First-principles data

orthorhombic AlMg2AgSe4 [Pmn21, #31], (230)-oriented surface by r2SCAN => surface energy per unit area 0.42 J m⁻²
tetragonal GaTi5Sb2 [I4/mcm, #140], (111)-oriented surface by r2SCAN => surface energy per unit area 1.72 J m⁻²